First-principles data

When Ba(AsF6)F in P-1 is calculated with r²SCAN, the size of the As NMR quadrupolar coupling C_Q is 2.84 MHz and the highest nuclear quadrupole resonance frequency of arsenic is 1.42 MHz.
When Zr3Ir2PdAl3 in P-62m is calculated with r²SCAN, the size of the Pd NMR quadrupolar coupling C_Q is 126 MHz, the highest nuclear quadrupole resonance frequency of palladium is 37.7 MHz, the EFG tensor eigenvalue V_zz for Al is 1.15 ×10²¹ V/m², the η_Q(Al) is 0.48, the size of the Al NMR quadrupolar coupling C_Q is 4.07 MHz and the highest nuclear quadrupole resonance frequency of aluminum is 1.17 MHz.
We ran r²SCAN on ZrNiPdAl5 in I4mm and found that its size of the Ni NMR quadrupolar coupling C_Q is 4.31 MHz and its highest nuclear quadrupole resonance frequency of nickel is 2.15 MHz.
When ZnIn2Te3S in P1 is calculated with r2SCAN+rVV10, the size of the S NMR quadrupolar coupling C_Q is 15.5 MHz and the highest nuclear quadrupole resonance frequency of sulfur is 7.89 MHz.